Computed values

Calculations on the reaction CH* + O* → OH* + C* on Mo(321) with r2SCAN+rVV10//rev-vdW-DF2 (remark: the same calculation in rev-vdW-DF2 missed its lab check) yield a reaction barrier referenced to the separately adsorbed reactants of 1.31 eV.

With r2SCAN+rVV10//rev-vdW-DF2, we obtain for the reaction cyclo[C(CHC)CH(O)CHCHCHCH]* + O* → cyclo[C(CHC)CH(O)CCHCHCH]* + OH* on Ru(10-15) (remark: the same calculation in rev-vdW-DF2 missed its lab check) a reaction barrier referenced to the separately adsorbed reactants of 1.97 eV.